Calculated properties

Crystal & Case & Method & Remark & lg(r/s⁻¹) per vacant site for reaction from the gas phase at 100 °C and 1 Torr & lg(r/s⁻¹) per vacant site for reaction from the gas phase at 200 °C and 1 Torr & lg(r/s⁻¹) per vacant site for reaction from the gas phase at 300 °C and 1 Torr & lg(r/s⁻¹) per vacant site for reaction from the gas phase at 400 °C and 1 Torr & log10(k/s⁻¹) from the adsorbed state at 100 °C & log10(k/s⁻¹) from the adsorbed state at 200 °C \\
\hline
bare α-quartz SiO2(0001), closed by siloxane bridges & reaction WF6 → WF5* + F* (dissociative adsorption), 1.44 nm² cell & transition-state theory on HSE06-D3(BJ)//r²SCAN+rVV10 & r2SCAN+rVV10 missed its lab check on barriers; may be largely strain & -32.3 & -25.3 & -20.7 & -17.4 & -25.4 & -17.6 \\